{"compound": "the gas-phase abstraction WH2Cp2 + Cl → WHCp2 + HCl", "method": "ωB97M-V//ωB97X-D3(BJ)", "remark": "this method missed its lab check on transition metals' reaction enthalpies; strong spin-orbit coupling is left out", "enthalpy change of the reaction at 298 K [kJ mol⁻¹]": -128.4, "free enthalpy of reaction Δ_rG at 100 °C and 1 bar [kJ mol⁻¹]": -140.2, "free enthalpy of reaction Δ_rG at 200 °C and 1 bar [kJ mol⁻¹]": -143.1, "free enthalpy of reaction Δ_rG at 300 °C and 1 bar [kJ mol⁻¹]": -146.0, "free enthalpy of reaction Δ_rG at 400 °C and 1 bar [kJ mol⁻¹]": -148.7}